Simulation summary

SOGGA gives a (010)-oriented monoclinic Sr₂Ga₂Al surface (space group C2/m) (4.6 Å thick layer) a work function of 2.48 eV.
LDA predicts that a (112̄0)-oriented rhombohedral SrHfP₂ surface (space group R3m) (11.5 Å thick layer) has a work function of 3.34 eV.
r2SCAN predicts that the (110) surface of TaNbCrFe (space group P4mm) (4.3 Å film) has a work function of 4.47 eV.
HSE06 gives a slab cut parallel to the (110) plane of Ni₂AgSi (ca. 8 Å thick, in the ordered crystal's own setting) a work function of 4.50 eV.
vdW-DF3-opt2 gives a (010)-oriented monoclinic Sr₂Cu surface (space group C2/m) (6.4 Å thick layer) a work function of 3.00 eV.
r²SCAN+D3(BJ) predicts that a (001)-oriented orthorhombic Ti₂NbGe₆ surface (space group C222) (20.2 Å thick layer) has a work function of 4.11 eV.
PBEsol gives a (110) film of HfZr2Ag (about 9 Å thick, with Sc for the outermost Zr) a work function of 3.37 eV.
r²SCAN+rVV10 gives a (111)-oriented cubic Pd₂Ni₆N surface (space group Fm3̄m) (16.9 Å thick layer) a work function of 5.27 eV.
r2SCAN predicts that a (100)-oriented orthorhombic dicobalt nitride surface (space group Pnnm) (6.3 Å thick layer) has a work function of 4.55 eV.
PBEsol+SOC predicts that a (0001)-oriented trigonal EuCd₂Sb₂ surface (space group P3̄m1) (22.3 Å thick layer) has a work function of 3.74 eV.
rev-vdW-DF2 predicts that a (001)-oriented orthorhombic ordered HfTa₀.₅Nb₀.₅Ge surface (space group Immm) (7.3 Å thick layer) has a work function of 3.57 eV.
LDA predicts that the (101) surface of Mg3Au2In (space group P4/mmm) (12.5 Å film) has a work function of 4.16 eV.
PBEsol predicts that a (112̄0)-oriented hexagonal UHg₂ surface (space group P6/mmm) (5.1 Å thick layer) has a work function of 4.05 eV.
PBEsol gives the (101) surface of Y3AgZn2 (space group P4/mmm) (6.7 Å film) a work function of 3.40 eV.
HISS+SOC predicts that a (010) film of IrRh2In3 (about 13 Å thick ({110} on the underlying cubic axes)) has a work function of 4.70 eV.
r2SCAN gives a (101̄0)-oriented trigonal Hf₂Ni₄ZnGa surface (space group P3̄m1) (10.5 Å thick layer) a work function of 3.83 eV.